Simulation summary

We ran GGA-PBEsol on CsCu$_3$Se$_2$ [P$\bar{3}$m1] and found that its lowest optical phonon frequency at Γ (imaginary shown as negative) is 59.16 1/cm, its average high-frequency dielectric constant is 5.741, its isotropic average of the lattice thermal conductivity tensor at 300 K is 1.069 W/mK, its in-plane (⊥ c) lattice thermal conductivity at 300 K is 1.165 W/mK, its c-axis κ$_{lat}$ at 300 K is 0.877 W/mK and its average lattice thermal conductivity of the isotopically pure crystal at 300 K is 1.071 W/mK.